Calculated properties

| crystal | symmetry | theory | result |
|---|---|---|---|
| Rb3In2Bi3 | Cmcm | r2SCAN+rVV10 | electron occupation of the 4p subshell per rubidium atom 6.0; band center ε_4p − E_F of occupied Rb states -12.40 eV; electron occupation of the 5s subshell per indium atom 1.3; band center ε_5s − E_F of occupied In states -5.46 eV; electron occupation of the 5p subshell per indium atom 1.9; electron occupation of the 6s subshell per bismuth atom 1.7 |
| LaPdAgZn | R3m | r2SCAN meta-GGA | magnitude of the Pd quadrupole coupling constant 158 MHz; highest ν_NQR(Pd) 47.5 MHz; electric field gradient V_zz at Ag 9.98 ×10²¹ V/m²; η of the EFG at Ag 0.00; electric field gradient V_zz at Zn 7.57 ×10²¹ V/m²; η of the EFG at Zn 0.00 |
| Ti6NiTe2 | P-62m | r2SCAN meta-GGA | formation enthalpy -0.49 eV per atom |
| Rb2Na2SeS | P4mm | r2SCAN+rVV10 | formation energy relative to the convex hull 4 meV/atom; cohesive energy 2.92 eV per atom; ρ 3.15 g/cm³ |
| BaMnPoO6 | P312 | r2SCAN meta-GGA | magnitude of the Mn quadrupole coupling constant 4.00 MHz; highest ν_NQR(Mn) 1.20 MHz; electric field gradient V_zz at Po 9.78 ×10²¹ V/m²; η of the EFG at Po 0.05; electric field gradient V_zz at O 9.78 ×10²¹ V/m²; η of the EFG at O 0.85 |
| CsFSI | P21/c | r2SCAN meta-GGA | electric field gradient V_zz at Cs -2.94 ×10²¹ V/m²; η of the EFG at Cs 0.69; magnitude of the Cs quadrupole coupling constant 0.244 MHz; highest ν_NQR(Cs) 0.050 MHz; electric field gradient V_zz at N 9.09 ×10²¹ V/m²; η of the EFG at N 0.59 |
| TlMgF5 | C2/c | r2SCAN shifted to the HSE06 gap | index of refraction along b at a wavelength of 589 nm 1.51; n (λ = 589 nm, E at 8° to c) 1.52; refractive index (589 nm, nearly ⊥ bc plane) 1.55 |
| Sr5PbS6 | C2/m | r2SCAN+rVV10 | energy separation between the two highest valence bands 0.31 eV |
| C5H4ClGeNOS | P21/c | r2SCAN+rVV10 | energy separation between the two highest valence bands 0.00 eV |
| Ba2Zn2Ge | C2/m | r2SCAN meta-GGA | volume 31.0 Å^3/atom |
| Ca4IrO6 | R-3c | r2SCAN meta-GGA | Re(ε) at 633 nm 5.2; imaginary part of the dielectric constant at a wavelength of 633 nm 0.00 |
| CaNiGa3Ge | I4mm | r2SCAN meta-GGA | lightness (L*) 83; CIELAB red-green coordinate a* -2; yellowness (b*) 2; chroma in the CIE L*a*b* colour space 3 |
| Co2Ni3 | C2/m | r2SCAN meta-GGA | calculated VBM–CBM gap 0.00 eV |
| Co5AuS8 | F-43m | r2SCAN meta-GGA | Au magnetic moment -0.04 μ_B |
| Mn2Ge3O8 | C2/m | r2SCAN+U | C46 -17.7 GPa |
| NaLi3CrSbO6 | C2 | r2SCAN+U shifted to the HSE06 gap | direct absorption edge (α = 1 μm⁻¹) 5.15 eV; calculated excess of the optical onset over the energy gap 0.40 eV; direct absorption edge (α = 10 μm⁻¹) 6.36 eV; optical absorption coefficient for vertical transitions at a wavelength of 589 nm 0.00 per μm; η_max of an ideal 0.5 μm thick solar cell (direct transitions only) 0.0 % |